In substituting for Al (site 1 of 3) in Ni4AuAl3 (space group P4/mmm) (1 in 12) was studied in hybrid DFT (HSE06), where its substitution energy equals 1.72 eV. Within DFT (r2SCAN), Ni at the Pt position (Ni_Pt) (next to 4 Mo and 8 Pt) in MoPt3 (space group Pmmm, orthorhombic) (4.17% Ni) is found to have a density of states within about 0.4 eV of the Fermi level of 0.757 states/eV per atom. Within r2SCAN+rVV10, La2Ni2Ga (space group P4/mbm, tetragonal) is found to have a volume of 20.8 Å³ per atom. MoFeRhNi (space group I-4m2, tetragonal) was studied in PET-OMat-S (machine-learned potential), where its volume equals 13.0 Å³ per atom. Within DFT (r2SCAN), FeBiO4 (space group I4_1md, tetragonal) is found to have a lattice constant a of 6.881 Å, a lattice constant c of 6.239 Å, a density of 7.392 g/cm³, a mean distance to the nearest neighbour of 1.899 Å and a shortest distance between two atoms of 1.819 Å. Within DFT (LDA), the (001) surface plane of zirconium pyrophosphate (space group Pnnm, orthorhombic) (10.9 Å film) is found to have an electron affinity of 5.63 eV. A neutral Mg interstitial in Mg2AgO6I (space group R3) (40-atom cell, from the pure elements) was studied in MACE-MPA-0 (machine-learned potential), where its defect formation energy equals -3.18 eV. N substituting for P (site 1 of 2) in In6P2As3Sb (space group P3m1) (1 in 6) was studied in r2SCAN-L (remark: doubtful: it includes the strain energy of another functional's geometry), where its substitution energy equals 1.52 eV. The (010) surface plane of MgY3Ir3Zn2 (space group Amm2, orthorhombic) (6.1 Å film) was studied in DFT-PBEsol, where its work function equals 3.18 eV. Within SCAN, a free-standing 2D crystal of PbAt2 (space group P6_3mc, hexagonal) (2 layers) is found to have an ionization potential of 6.00 eV. Within DFT (r2SCAN), As at the Si position (As_Si) (site 6 of 8) in Mo2Co2Ni3Si8 (space group R3m, rhombohedral) (1 in 24) is found to have a substitution energy of 0.35 eV. Sn at the Sb position (Sn_Sb) (next to 3 Ba and 6 K) in KBaSb (space group P31m, trigonal) (1 in 18) was studied in r2SCAN+D3(BJ), where its net spin moment of the cell equals 1 μB and its largest spin moment on one atom equals 0.506 μB. Within DFT (r2SCAN), a (001)-oriented slab of HfCrP (about 8 Å thick) (remark: doubtful) is found to have a work function of 4.04 eV. Within DFT-PBEsol, orthorhombic ruthenium diboride is found to have an energy of formation of -0.32 eV per atom. The (100) surface plane of Sr2PbGe2 (space group Cmmm, orthorhombic) (8.1 Å film) was studied in rev-vdW-DF2, where its density of states within about 0.2 eV of the Fermi level equals 0.715 states/eV per atom. Mg at the Cu position (Mg_Cu) in auricupride (AuCu3) (16.7% Mg) was studied in DFT-PBEsol, where its density of states within about 0.4 eV of the Fermi level equals 0.302 states/eV per atom.